Simulation summary

## MgTiRh6B [F-43m]
the learned potential PET-MAD, at its own relaxed structure and not DFT's results
relaxed volume (MLIP only): 13.50 Å3/atom
MLIP formation energy of the MLIP-relaxed structure: -0.581 eV per atom
energy relative to competing phases after MLIP-only relaxation: 2 meV/atom

## Cu2SO5 [Fddd]
a learned potential, which relaxed it where DFT didn't results
relaxed volume (MLIP only): 10.90 Å3/atom
MLIP formation energy of the MLIP-relaxed structure: -1.165 eV per atom
energy relative to competing phases after MLIP-only relaxation: 36 meV/atom

## NaPO3 [P21]
a learned potential, which relaxed it where DFT didn't results
relaxed volume (MLIP only): 13.36 Å3/atom
MLIP formation energy of the MLIP-relaxed structure: -2.497 eV per atom
energy relative to competing phases after MLIP-only relaxation: 35 meV/atom

## Ba3Zn3Sb4 [I-43d]
a learned potential, which relaxed it where DFT didn't results
relaxed volume (MLIP only): 28.20 Å3/atom
MLIP formation energy of the MLIP-relaxed structure: -0.766 eV per atom
energy relative to competing phases after MLIP-only relaxation: 97 meV/atom

## SrFe2O4 [R-3m]
a learned potential, which relaxed it where DFT didn't results
relaxed volume (MLIP only): 13.23 Å3/atom
MLIP formation energy of the MLIP-relaxed structure: -2.082 eV per atom
energy relative to competing phases after MLIP-only relaxation: 124 meV/atom

## KPbVO4 [P-1]
a learned potential, which relaxed it where DFT didn't results
relaxed volume (MLIP only): 17.62 Å3/atom
MLIP formation energy of the MLIP-relaxed structure: -2.059 eV per atom
energy relative to competing phases after MLIP-only relaxation: 53 meV/atom

## WMoOsB [P3m1]
a learned potential, which relaxed it where DFT didn't results
relaxed volume (MLIP only): 13.01 Å3/atom
MLIP formation energy of the MLIP-relaxed structure: 0.122 eV per atom
energy relative to competing phases after MLIP-only relaxation: 388 meV/atom

## BaC2N2 [P42/nmc]
a learned potential, which relaxed it where DFT didn't results
relaxed volume (MLIP only): 21.11 Å3/atom
MLIP formation energy of the MLIP-relaxed structure: -0.447 eV per atom
energy relative to competing phases after MLIP-only relaxation: 248 meV/atom

## KRu3O8 [P-3m1]
the learned potential PET-MAD, at its own relaxed structure and not DFT's results
relaxed volume (MLIP only): 15.40 Å3/atom
MLIP formation energy of the MLIP-relaxed structure: -1.001 eV per atom
energy relative to competing phases after MLIP-only relaxation: 189 meV/atom

## Ni2PO4F [I41/amd]
a learned potential, which relaxed it where DFT didn't results
relaxed volume (MLIP only): 10.81 Å3/atom
MLIP formation energy of the MLIP-relaxed structure: -2.098 eV per atom
energy relative to competing phases after MLIP-only relaxation: -9 meV/atom

## NaFeSe [P4/nmm]
a learned potential, which relaxed it where DFT didn't results
relaxed volume (MLIP only): 17.92 Å3/atom
MLIP formation energy of the MLIP-relaxed structure: -0.591 eV per atom
energy relative to competing phases after MLIP-only relaxation: 191 meV/atom

## BaCdAl [Pnma]
a learned potential, which relaxed it where DFT didn't results
relaxed volume (MLIP only): 28.81 Å3/atom
MLIP formation energy of the MLIP-relaxed structure: -0.273 eV per atom
energy relative to competing phases after MLIP-only relaxation: 52 meV/atom

## Cs6Bi2F [Fm-3m]
the learned potential PET-MAD, at its own relaxed structure and not DFT's results
relaxed volume (MLIP only): 46.72 Å3/atom
MLIP formation energy of the MLIP-relaxed structure: -0.986 eV per atom
energy relative to competing phases after MLIP-only relaxation: 55 meV/atom

## LaBiNi2O6 [R3]
a learned potential, which relaxed it where DFT didn't results
relaxed volume (MLIP only): 12.10 Å3/atom
MLIP formation energy of the MLIP-relaxed structure: -1.770 eV per atom
energy relative to competing phases after MLIP-only relaxation: 40 meV/atom

## Rb3CrBr3Cl2 [P63/mcm]
a learned potential, which relaxed it where DFT didn't results
relaxed volume (MLIP only): 29.73 Å3/atom
MLIP formation energy of the MLIP-relaxed structure: -1.713 eV per atom
energy relative to competing phases after MLIP-only relaxation: 113 meV/atom

## CsPd2Hg3 [P6/mmm]
the learned potential PET-MAD, at its own relaxed structure and not DFT's results
relaxed volume (MLIP only): 26.18 Å3/atom
MLIP formation energy of the MLIP-relaxed structure: -0.263 eV per atom
energy relative to competing phases after MLIP-only relaxation: 39 meV/atom

## Ba3Mn2O5 [I213]
a learned potential, which relaxed it where DFT didn't results
relaxed volume (MLIP only): 20.41 Å3/atom
MLIP formation energy of the MLIP-relaxed structure: -2.246 eV per atom
energy relative to competing phases after MLIP-only relaxation: 327 meV/atom

## GdPt2Pb [P63/mmc]
the learned potential PET-OMATPES, at its own relaxed structure and not DFT's results
relaxed volume (MLIP only): 21.47 Å3/atom
MLIP formation energy of the MLIP-relaxed structure: -0.832 eV per atom
energy relative to competing phases after MLIP-only relaxation: 51 meV/atom

## BeNb2O4 [Pmc21]
the learned potential PET-MAD, at its own relaxed structure and not DFT's results
relaxed volume (MLIP only): 10.58 Å3/atom
MLIP formation energy of the MLIP-relaxed structure: -2.568 eV per atom
energy relative to competing phases after MLIP-only relaxation: 112 meV/atom

## YBO3 [P21]
the learned potential PET-MAD, at its own relaxed structure and not DFT's results
relaxed volume (MLIP only): 10.54 Å3/atom
MLIP formation energy of the MLIP-relaxed structure: -3.285 eV per atom
energy relative to competing phases after MLIP-only relaxation: 101 meV/atom

## CsCaFeTeSe2 [Cmcm]
a learned potential, which relaxed it where DFT didn't results
relaxed volume (MLIP only): 34.20 Å3/atom
MLIP formation energy of the MLIP-relaxed structure: -1.185 eV per atom
energy relative to competing phases after MLIP-only relaxation: 89 meV/atom

## LuBiF6 [P-6]
a learned potential, which relaxed it where DFT didn't results
relaxed volume (MLIP only): 13.55 Å3/atom
MLIP formation energy of the MLIP-relaxed structure: -3.363 eV per atom
energy relative to competing phases after MLIP-only relaxation: 35 meV/atom

## BiOs2O6 [P-31m]
the learned potential PET-MAD, at its own relaxed structure and not DFT's results
relaxed volume (MLIP only): 12.78 Å3/atom
MLIP formation energy of the MLIP-relaxed structure: -1.052 eV per atom
energy relative to competing phases after MLIP-only relaxation: 158 meV/atom

## LiMn2Ge2 [P21/m]
a learned potential, which relaxed it where DFT didn't results
relaxed volume (MLIP only): 15.02 Å3/atom
MLIP formation energy of the MLIP-relaxed structure: -0.116 eV per atom
energy relative to competing phases after MLIP-only relaxation: 108 meV/atom